Computed values

a fit to the RPA's screening (on r²SCAN's bands) predicts that CdSiAsP (Cc, no. 9) has a screening parameter μ of 1.22 Å⁻¹.
r²SCAN predicts that zircon-type HfSiO₄ has a ρ of 6.95 g/cm³, an E_hull (compound itself excluded from the hull) of -40 meV per atom and a cohesive energy of 7.18 eV/atom. When it is measured, the density is 7 g/cm³ (tetragonal, 298 K).
a fit to the RPA's screening (on r²SCAN's bands) predicts that Ba₂O(SeO₄) (C2/m, no. 12) has a screening parameter μ of 1.32 Å⁻¹.
r²SCAN+rVV10 predicts that the (100) surface of RbLiPbO3 (P21/m) has a surface formation energy of 0.56 J/m².
HSE predicts that VOF₂ (I4cm, no. 108) has a net magnetization of 0.00 Bohr magnetons per atom.
r²SCAN gives Tl2S (P-3m1) a formation energy of -0.43 eV/atom. Measurements on Tl2S (R-3) find a formation enthalpy of -97.1 kJ/mol (298 K).
HSE gives KInSe₂ (potassium indium selenide) (Fdd2, no. 43) a formation energy of -1.02 eV/atom.
LDA gives intermetallic Na₆Ag₇ (R3̄m, no. 166) (compare: mixture) a calculated LDA band gap of 0.00 eV.
r²SCAN gives intermetallic TaMnAl (Imma, no. 74) a V/N of 15.0 A^3/atom.
r²SCAN+rVV10 predicts that wülfingite (Zn(OH)₂) has a net magnetization of 0.00 Bohr magnetons per atom.
r²SCAN gives the (130) intermetallic Ca₂Zn₃Sn₆ surface (Cmcm, no. 63) a surface formation energy of 0.67 J/m².
r²SCAN predicts that Pt₃Ge (platinum germanide) (I4/mcm, no. 140) has a formation energy of -0.31 eV/atom.
r²SCAN predicts that intermetallic Ti₂CrRh (P4/mmm, no. 123) has a ρ of 7.25 g/cm³, an E_hull (compound itself excluded from the hull) of 30 meV per atom, a cohesive energy of 5.04 eV/atom and an electronic DOS g(EF) of 0.49 per eV per atom.
DD-r²SCANH with spin-orbit coupling predicts that NaCd₂InTe₄ (sodium cadmium indium telluride) (I4̄2m, no. 121) has a calculated Eg of 1.89 eV.
r²SCAN gives the (111) surface of ZrMoN2 (Pnma) a surface formation energy of 2.09 J/m².
r²SCAN predicts that CaLaCrTiO₆ (Pc, no. 7) has a modulus of rigidity of 103 GPa and a modulus of elasticity in tension of 262 GPa.
r²SCAN+rVV10 gives Ag2HgSnSe2S2 (C2) a ρ of 6.11 g/cm³, an E_hull (compound itself excluded from the hull) of 29 meV per atom and a cohesive energy of 3.04 eV/atom.
r²SCAN gives the (100) L10 FePt surface (P4/mmm, no. 123) an electron work function of 4.51 eV.
GGA-PBEsol predicts that TiCrC2 (P63/mmc) has a ρ of 5.80 g/cm³, an E_hull (compound itself excluded from the hull) of 34 meV per atom and an electronic DOS g(EF) of 0.10 per eV per atom.
r²SCAN predicts that the (112) ThSi2-type YSi₂ surface has a surface formation energy of 0.65 J/m².
r²SCAN+rVV10 predicts that Na₇Al₃O₈ (sodium aluminum oxide) (P1̄, no. 2) has a modulus of rigidity of 40 GPa and a modulus of elasticity in tension of 100 GPa.
HSE predicts that AgInSiSe₄ (I4̄, no. 82) has a calculated minimum direct energy gap of 2.34 eV, a ρ of 5.12 g/cm³ and an E_hull (compound itself excluded from the hull) of 12 meV per atom.
AFQMC on cohesion (against r²SCAN+rVV10) gives Cu₂CdBr₄ (copper cadmium bromide) (I4̄2m, no. 121) a ΔE_coh (AFQMC − DFT) of -0.10 eV/atom.
r²SCAN+U gives LiCo₂O₄ (lithium cobalt oxide) (C2/c, no. 15) a maximum atomic magnetic moment μ_max of 1.02 Bohr magnetons, a saturation magnetic polarisation Js of 0.00 T and an energy of the lowest non-ferromagnetic order relative to the ferromagnetic state of -5 meV per magnetic atom.